Simulation summary

Li4RhO4 (P-1) by DFT (r2SCAN) => number of electrons in occupied 4d states per Rh atom 7.0, occupied Rh 4d band center relative to the valence band maximum -3.37 eV, number of electrons in occupied 2p states per O atom 5.2, occupied O 2p band center relative to the valence band maximum -3.26 eV
Ag2Au (Cmcm) by DFT (r2SCAN) => number of electrons in occupied 4d states per Ag atom 9.9, band center ε_4d − EF of occupied Ag states -4.66 eV, number of electrons in occupied 5d states per Au atom 9.8, band center ε_5d − EF of occupied Au states -4.29 eV
tetragonal Pt3FeZr2Si4 (P-4m2) by DFT (r2SCAN) => number of electrons in occupied 4d states per Zr atom 3.1, band center ε_4d − EF of occupied Zr states -2.45 eV, number of electrons in occupied 3d states per Fe atom 6.9, band center ε_3d − EF of occupied Fe states -1.97 eV, number of electrons in occupied 5d states per Pt atom 8.9, band center ε_5d − EF of occupied Pt states -4.85 eV
tetragonal Mn2CrV (P4/mmm) by DFT (r2SCAN) => number of electrons in occupied 3d states per V atom 4.0, band center ε_3d − EF of occupied V states -1.95 eV, number of electrons in occupied 3d states per Cr atom 5.0, band center ε_3d − EF of occupied Cr states -2.73 eV, number of electrons in occupied 3d states per Mn atom 5.7, band center ε_3d − EF of occupied Mn states -3.04 eV